DFT results

a free-standing (101) slab of tetragonal (P42/nmc) ZrO₂ with 6 cation layers (a × b × c = 3.6 × 3.6 × 5.2 Å for indexing, 2 H₂O on each face, 2 Y_Zr and 1 V_O in a 45 Å² surface cell, dopants in the central cation layers) was studied in r2SCAN+rVV10 (remark: not checked against measurements; sensitive to the arrangement of H), where its absolute difference in vacuum-level step between the doped and undoped films equals 0.38 eV.